DFT results

## HfAu<sub>5</sub> (Cmmm, no. 65)
r²SCAN results
density of states at the Fermi level with spin-orbit coupling: 0.42 per eV per atom

## Pt<sub>4</sub>GaSb (P4/mmm, no. 123)
r²SCAN results
density of states at the Fermi level with spin-orbit coupling: 0.30 per eV per atom

## Sr<sub>2</sub>AuAl<sub>6</sub>Si<sub>4</sub> (R-3m, no. 166)
r²SCAN results
density of states at the Fermi level with spin-orbit coupling: 0.13 per eV per atom

## NbPtGe (P-62m)
r²SCAN results
density of states at the Fermi level with spin-orbit coupling: 0.34 per eV per atom

## RhSb2O6 (P42/mnm)
r²SCAN results
density of states at the Fermi level with spin-orbit coupling: 0.22 per eV per atom

## TbPt2Sn (P6_3/mmc)
r²SCAN results
density of states at the Fermi level with spin-orbit coupling: 0.44 per eV per atom

## Ta<sub>5</sub>Ru<sub>6</sub>Al (Immm, no. 71)
r²SCAN results
density of states at the Fermi level with spin-orbit coupling: 0.63 per eV per atom
atomization energy per atom with SOC: 6.99 eV per atom

## PdPt<sub>8</sub>In<sub>2</sub> (Immm, no. 71)
r²SCAN results
density of states at the Fermi level with spin-orbit coupling: 0.84 per eV per atom

## Pt<sub>5</sub>In (C2/m, no. 12)
r²SCAN results
density of states at the Fermi level with spin-orbit coupling: 0.86 per eV per atom

## CaYPt (C2/m, no. 12)
r²SCAN results
density of states at the Fermi level with spin-orbit coupling: 0.84 per eV per atom
atomization energy per atom with SOC: 4.61 eV per atom

## Na<sub>2</sub>CrHfS<sub>4</sub> (P2/m, no. 10)
r²SCAN results
density of states at the Fermi level with spin-orbit coupling: 0.27 per eV per atom
atomization energy per atom with SOC: 4.40 eV per atom

## CsNiUSe<sub>3</sub> (Cmcm, no. 63)
r2SCAN+rVV10 results
density of states at the Fermi level with spin-orbit coupling: 0.37 per eV per atom